Computed values

Task: estimate the hybrid DFT (HSE06) result for a regular Si-Si bond with added Cl near the interface of SiO₂ on Si₀.₇₅Ge₀.₂₅(001) strained to Si (in the Si₀.₇₅Ge₀.₂₅, 1.6 Å away from interface 1) (remark: one site in one model; shallow levels aren't counted; the passivant doesn't stay bonded at the defect; the defect moves or rebonds away from this site; its depth differs with its charge).
Answer: charge state with minimum formation energy at the Si₀.₇₅Ge₀.₂₅ VBM 1 e and q (E_F at Si₀.₇₅Ge₀.₂₅ CBM) -1 e

Q: What does TASK give for Zn on Si's site near the interface of pseudomorphic Si0.75Ge0.25 on Si(001) (2.0 Å into the Si from interface 1, at a site bonded to 4 Si) (remark: one site in one model; shallow levels aren't counted)?
A: The charge state with minimum formation energy at the Si₀.₇₅Ge₀.₂₅ VBM is -1 e and the q (E_F at Si₀.₇₅Ge₀.₂₅ CBM) is -2 e.